Si(110), with one H on each top Si atom, etch step (*Si)(*SiH)2SiF + HF(g) → (*Si)(*SiH)SiF2 + *SiH2 (HF breaking the Si-Si chain bond), 1.25 nm² cell / transition-state theory on RPBE//r2SCAN+rVV10 (remark: r2SCAN+rVV10 missed its lab check on barriers) / log10 of the rate of passage through the TS in s⁻¹ per free site from the gas-phase reactant at 1 Torr and 25 °C -26.8 / log10 of the rate of passage through the TS in s⁻¹ per free site from the gas-phase reactant at 1 Torr and 250 °C -14.0 / log10 of the rate of passage through the TS in s⁻¹ per free site from the gas-phase reactant at 1 Torr and 600 °C -7.1
α-cristobalite SiO2(101) with 4.9 Si-CH3 per nm², etch step (*O)3Si(CH3) + HF(g) → (*O)3SiF + CH4(g) (HF replacing CH3), 1.63 nm² cell / transition-state theory on HSE06-D3(BJ)//r2SCAN+rVV10 (remark: r2SCAN+rVV10 missed its lab check on barriers) / lg(r/s⁻¹) per free surface site at 25 °C, starting from the gas at a pressure of 1 Torr -24.8 / lg(r/s⁻¹) per free surface site at 250 °C, starting from the gas at a pressure of 1 Torr -13.1 / lg(r/s⁻¹) per free surface site at 600 °C, starting from the gas at a pressure of 1 Torr -6.8 / log10 of the surface reaction rate constant in s⁻¹ at 25 °C, from the adsorbed state -21.6 / log10 of the surface reaction rate constant in s⁻¹ at 250 °C, from the adsorbed state -7.3 / log10 of the surface reaction rate constant in s⁻¹ at 600 °C, from the adsorbed state 0.3